Computed values

Formula  Theory  Result
P in Si(001) under Br at Δμ = −0.44 eV  r2SCAN  excess surface free energy per unit area 0.771 J/m²; chemical potential for surface clearing -1.07 eV; chemical-potential margin to the nearest phase boundary 0.62 eV
Ge in Si(001) (Δμ_H = −0.08 eV)  r2SCAN  excess surface free energy per unit area 0.357 J/m²; chemical potential for surface clearing -1.06 eV; chemical-potential margin to the nearest phase boundary 0.084 eV; seg. energy -0.0171 eV